Computed values

We ran r2SCAN+rVV10 on the band of the Si-O stretch of OH bonded to Si (the lower in wavenumber of 2 such; 2 modes per cell) at the reacting site after the step O-SiMe3* + Sn(NMe2)4 → O-Sn(NMe2)3* + SiMe3(NMe2) (earlier: SiMe3(NMe2) binds at O-H and loses NMe2 as HNMe2) on α-cristobalite SiO2(101) with 4.9 single silanols per nm² (1.6 nm² cell) (remark: such values missed their lab check in r2SCAN+rVV10; the product may have lower forms) and found that its position of the band's lowest-lying mode in the harmonic approximation is 905 cm^-1 and its harmonic vibrational frequency of the band's highest mode is 911 cm^-1.